diffusion of the pair of substitutional Ni and a vacancy on Cu sites in bulk θ-CuAl2 by RPBE (remark: not checked against measurements; a path might leave an antisite behind) → barrier to migration 1.28 eV
cubic Ir [#225], Rh diffusion by exchange with a vacancy, replacing iridium, with an iridium-site vacancy as its partner by r2SCAN (remark: not checked against measurements) → E<sub>m</sub> (3D) 2.65 eV, highest transition-state energy among the impurity hops, referenced to the ground-state impurity–vacancy complex 2.29 eV, binding energy of the solute–vacancy pair (positive values mean binding) 0.01 eV
interstitial H atom diffusing along the (113) twin boundary of C54-structure TiSi<sub>2</sub>, a, b, c in order of increasing length by r2SCAN (remark: not checked against measurements) → [1-10] migration barrier 0.89 eV, in-plane diffusion barrier ⊥ [1-10] 0.94 eV, lowest activation energy for migration along the boundary minus that in the bulk 0.50 eV, migration barrier in the easiest direction minus the bulk's, plus the segregation energy -0.10 eV
orthorhombic Si<sub>2</sub>N<sub>2</sub>O [#36], migration of the Pd interstitial, path: the lowest for long-range travel along one line, charge +1 by PBEsol (remark: not checked against measurements) → activation barrier for hopping 0.37 eV